Computed values

α-cristobalite SiO2(101) with 4.9 single silanols per nm², C atom (in a molecule with no bond to the surface; bonded to 3 H and N; one of 4 alike) of intact adsorbed SiMe2(NMe2)2, coverage 0.61 per nm² / r2SCAN+rVV10 / shortest C–H bond: 1.09 Å / largest bond length d(C–H): 1.10 Å / internuclear distance of the carbon-nitrogen bond: 1.45 Å / height above the topmost non-hydrogen atom of the adsorbate-free surface: 2.1 Å